DFT results

r²SCAN+U predicts that triclinic NiCoIr₂O₆ (space group P1) has a largest atomic moment of 2.52 μB, a magnetisation of 0.00 T and a lead of parallel spins over the best other order of -3 meV per magnetic atom.
r2SCAN predicts that cubic Co₂MnGe (space group Fm3̄m) has a density of 8.87 g/cm³, an energy above competing phases of -44 meV/atom, a cohesive energy of 4.41 eV/atom and a states at Fermi level of 0.31 per eV per atom.
r2SCAN predicts that orthorhombic SrIn₂GeO₆ (space group Cmmm) has a volume of 14 Å³/atom.
r²SCAN+rVV10 gives tetragonal Cs₂TlMnICl₅ (space group P4/mmm) a bulk modulus of 24 GPa.
r²SCAN+rVV10 predicts that monoclinic Cu₃As₂ (space group C2/m) has a volume of 16 Å³/atom.
r²SCAN+U gives orthorhombic Cu₃MgGe₄O₁₂ (space group Pmma) a largest atomic moment of 0.73 μB, a magnetisation of 0.00 T and a lead of parallel spins over the best other order of -14 meV per magnetic atom.
r2SCAN predicts that orthorhombic NbMnAuSnSi (space group Cmc2₁) has a density of 8.97 g/cm³, an energy above competing phases of 170 meV/atom, a cohesive energy of 4.45 eV/atom and a states at Fermi level of 0.26 per eV per atom.
r²SCAN+U gives monoclinic GaAlTiO₅ (space group P2/c) (without spin polarization) a formation energy of -2.9 eV/atom.